A neutral Va<sub>Rb</sub> center in tetragonal RbNiC<sub>2</sub>N<sub>2</sub>Br (space group I4/mmm) (28-atom host supercell) was studied in PBEsol, where its net spin moment of the cell equals 3 μB and its largest spin moment on one atom equals 1.223 μB.
As substituting for Si in Mg2SiO4 (space group Fd-3m) (1 in 8) was studied in r2SCAN+rVV10, where its net spin moment of the cell equals 1 μB and its largest spin moment on one atom equals 0.177 μB.
Within PBEsol, a neutral Va<sub>Al</sub> center in tetragonal Li<sub>2</sub>TlAlSe<sub>4</sub> (space group I-4) (40-atom host supercell) is found to have a net spin moment of the cell of 1 μB and a largest spin moment on one atom of 0.195 μB.
Within r2SCAN+rVV10, Ti substituting for Bi in Bi2MoO6 (space group P42/mnm) (1 in 8) (remark: doubtful: the moment doesn't fit the electron count, so bands are partly filled on this k-mesh) is found to have a net spin moment of the cell of 0.891 μB and a largest spin moment on one atom of 0.255 μB.
Within PBEsol+U, a Ni<sub>Mn</sub> center in tetragonal Rb<sub>2</sub>MnF<sub>5</sub> (space group P4/mmm) (substituted fraction x = 1/4) (remark: doubtful: the moment doesn't fit the electron count, so bands are partly filled on this k-mesh) is found to have a net spin moment of the cell of 2.487 μB and a largest spin moment on one atom of 3.699 μB.
Within PBEsol, a neutral Va<sub>Cd</sub> center (site 2 of 4) in monoclinic Cd<sub>4</sub>S<sub>3</sub>Te (space group Pm) (32-atom host supercell) (remark: doubtful) is found to have a net spin moment of the cell of 0.107 μB and a largest spin moment on one atom of 0.014 μB.
A neutral As vacancy in zircon-type ScAsO4 (space group I41/amd) (36-atom cell) was studied in WC, where its net spin moment of the cell equals 1 μB and its largest spin moment on one atom equals 0.436 μB.
A La<sub>Ca</sub> center in hexagonal CaCo<sub>5</sub> (space group P6/mmm) (substituted fraction x = 1/6) was studied in PBEsol (remark: doubtful), where its net spin moment of the cell equals 45.31 μB.
A F<sub>O</sub> center (4-fold site) in monoclinic Y<sub>2</sub>Zr<sub>2</sub>O<sub>7</sub> (space group C2/m) (substituted fraction x = 1/21) was studied in r2SCAN, where its net spin moment of the cell equals 1 μB and its largest spin moment on one atom equals 0.182 μB.
Within r2SCAN, a F<sub>O</sub> center (site 1 of 2) in rhombohedral Ba<sub>3</sub>MoO<sub>6</sub> (space group R-3) (substituted fraction x = 1/24) is found to have a net spin moment of the cell of 1 μB and a largest spin moment on one atom of 0.460 μB.
Within LDA, Au substituting for Mg in MgZn3Si2O8 (space group Imm2) (1 in 4) is found to have a net spin moment of the cell of 1 μB and a largest spin moment on one atom of 0.315 μB.
Within r2SCAN, a neutral Cl<sub>i</sub> center in argyrodite Li<sub>6</sub>PO<sub>5</sub>Cl (52-atom host supercell) is found to have a net spin moment of the cell of 1 μB and a largest spin moment on one atom of 0.381 μB.
Within r2SCAN, a Ti<sub>Nb</sub> center in tetragonal Nb<sub>4</sub>Co<sub>5</sub>Sb<sub>5</sub> (space group I-4) (substituted fraction x = 1/8) (remark: doubtful) is found to have a net spin moment of the cell of 0.945 μB.
Within HSE06, a Hf<sub>Fe</sub> center in CuAl2-type FeGe<sub>2</sub> (substituted fraction x = 1/8) (remark: doubtful) is found to have a net spin moment of the cell of 14.02 μB.
Within HSEsol, a Ge<sub>Si</sub> center in triclinic Cu<sub>4</sub>NiSi<sub>2</sub>S<sub>7</sub> (space group P1) (substituted fraction x = 1/4) is found to have a net spin moment of the cell of 4 μB and a largest spin moment on one atom of 1.420 μB.
A Re<sub>Ta</sub> center in M-type YTaO<sub>4</sub> (substituted fraction x = 1/4) was studied in r2SCAN, where its net spin moment of the cell equals 2 μB and its largest spin moment on one atom equals 0.983 μB.
Within PBEsol, a Te<sub>Ta</sub> center in rhombohedral Ba<sub>2</sub>LaTaO<sub>6</sub> (space group R-3) (substituted fraction x = 1/4) (remark: doubtful) is found to have a net spin moment of the cell of 0.407 μB and a largest spin moment on one atom of 0.070 μB.
A N<sub>O</sub> center (next to 3 Li and 3 Nb) in cation-ordered rock-salt Li<sub>3</sub>NbO<sub>4</sub> (substituted fraction x = 1/16) was studied in PBEsol+SOC, where its net spin moment of the cell equals 0.999 μB, its largest spin moment on one atom equals 0.456 μB and its largest orbital moment on one atom, in size equals 0.001 μB.
Within LDA, a neutral P<sub>i</sub> center in orthorhombic Rb<sub>2</sub>PdP<sub>2</sub> (space group Cmcm) (30-atom host supercell) is found to have a net spin moment of the cell of 0.998 μB and a largest spin moment on one atom of 0.390 μB.
Within r2SCAN, an O<sub>F</sub> center (3-fold site) in triclinic NiF<sub>4</sub> (space group P-1) (substituted fraction x = 1/28) is found to have a net spin moment of the cell of 15 μB and a largest spin moment on one atom of 1.821 μB.
Within PBEsol, a neutral Va<sub>Cs</sub> center (next to 7 Au) in orthorhombic Cs<sub>4</sub>Au<sub>3</sub>Ag (space group Pmm2) (32-atom host supercell) (remark: doubtful) is found to have a net spin moment of the cell of 0.250 μB and a largest spin moment on one atom of 0.012 μB.
Within TASK, a neutral Va<sub>Ga</sub> center (6-fold site) in monoclinic Mg<sub>2</sub>Ga<sub>3</sub>AlO<sub>8</sub> (space group C2/m) (28-atom host supercell) is found to have a net spin moment of the cell of 3 μB and a largest spin moment on one atom of 0.559 μB.
A neutral Va<sub>In</sub> center in cubic HInO<sub>2</sub> (space group P2<sub>1</sub>3) (64-atom host supercell) was studied in TM, where its net spin moment of the cell equals 3 μB and its largest spin moment on one atom equals 0.599 μB.
Within rVV10, a Sb<sub>Se</sub> center in monoclinic PdSe<sub>2</sub>O<sub>5</sub> (space group C2/c) (substituted fraction x = 1/8) is found to have a net spin moment of the cell of 1 μB and a largest spin moment on one atom of 0.235 μB.
A Co<sub>Zn</sub> center in ZnGeO<sub>3</sub> ilmenite (substituted fraction x = 1/8) was studied in r2SCAN, where its net spin moment of the cell equals 3 μB and its largest spin moment on one atom equals 2.615 μB.
A Ga<sub>Ge</sub> center in tetragonal HfGeO<sub>4</sub> (space group I4<sub>1</sub>/amd) (substituted fraction x = 1/8) was studied in r2SCAN, where its net spin moment of the cell equals 1 μB and its largest spin moment on one atom equals 0.136 μB.
An In<sub>Mg</sub> center (site 1 of 3) in rhombohedral MgTe (space group R3m) (substituted fraction x = 1/21) was studied in SCAN+rVV10, where its net spin moment of the cell equals 1 μB and its largest spin moment on one atom equals 0.198 μB.
Within LDA, a Fe<sub>Cu</sub> center in orthorhombic Cu<sub>2</sub>CdSiS<sub>4</sub> (space group Pmn2<sub>1</sub>) (substituted fraction x = 1/8) is found to have a net spin moment of the cell of 3.074 μB and a largest spin moment on one atom of 2.491 μB.
A Ni<sub>Zn</sub> center in chalcopyrite ZnSiP<sub>2</sub> (space group I-42d) (substituted fraction x = 1/8) was studied in PBEsol+SOC (remark: doubtful: the moment doesn't fit the electron count, so bands are partly filled on this k-mesh), where its net spin moment of the cell equals 1.33 μB, its largest spin moment on one atom equals 0.582 μB and its largest orbital moment on one atom, in size equals 0.072 μB.
Within r2SCAN, a neutral Al vacancy (site 2 of 4) in InGaAl4P6 (space group P3m1) (36-atom cell) is found to have a net spin moment of the cell of 2.996 μB and a largest spin moment on one atom of 0.396 μB.
Within HISS, an As<sub>Se</sub> center (8-fold site) in tetragonal CmSe<sub>2</sub> (space group P4/nmm) (substituted fraction x = 1/16) (remark: doubtful) is found to have a net spin moment of the cell of 55.02 μB.
Within r2SCAN, a neutral Ga vacancy (site 4 of 4) in InGaPAs (space group R3m) (48-atom cell) (remark: doubtful: the moment doesn't fit the electron count, so bands are partly filled on this k-mesh) is found to have a net spin moment of the cell of 1.219 μB and a largest spin moment on one atom of 0.408 μB.